We ran PBEsol+DMFT on RhHf (P21/m) and found that its maximum long-time d-shell magnetic moment in the paramagnetic phase is 0.039 Bohr magnetons, its largest instantaneous d-shell magnetic moment is 1.212 Bohr magnetons and its effective mass enhancement is 1.026. We ran PBEsol+DMFT on AlReNb6 (Pm-3) and found that its maximum long-time d-shell magnetic moment in the paramagnetic phase is 0.053 Bohr magnetons, its largest instantaneous d-shell magnetic moment is 1.732 Bohr magnetons and its effective mass enhancement is 1.087. We ran PBEsol+DMFT on AlTiSc2 (Fm-3m) and found that its maximum long-time d-shell magnetic moment in the paramagnetic phase is 1.938 Bohr magnetons and its largest instantaneous d-shell magnetic moment is 2.326 Bohr magnetons. When BaTiAsPS8 (P3) is calculated with PBEsol+DMFT, the maximum long-time d-shell magnetic moment in the paramagnetic phase is 0.030 Bohr magnetons and the largest instantaneous d-shell magnetic moment is 1.439 Bohr magnetons. When MoTi2 (I4/mmm) is calculated with PBEsol+DMFT, the maximum long-time d-shell magnetic moment in the paramagnetic phase is 0.195 Bohr magnetons, the largest instantaneous d-shell magnetic moment is 1.744 Bohr magnetons and the effective mass enhancement is 1.183. When CuTa5 (P2/m) is calculated with PBEsol+DMFT, the maximum long-time d-shell magnetic moment in the paramagnetic phase is 0.000 Bohr magnetons, the largest instantaneous d-shell magnetic moment is 0.492 Bohr magnetons and the effective mass enhancement is 1.001. We ran PBEsol+DMFT on Hf2TiS2Se4 (C2) and found that its maximum long-time d-shell magnetic moment in the paramagnetic phase is 0.000 Bohr magnetons and its largest instantaneous d-shell magnetic moment is 1.438 Bohr magnetons. When Au4Rh4Pt (I4/mmm) is calculated with PBEsol+DMFT, the maximum long-time d-shell magnetic moment in the paramagnetic phase is 0.338 Bohr magnetons, the largest instantaneous d-shell magnetic moment is 1.298 Bohr magnetons and the effective mass enhancement is 1.342.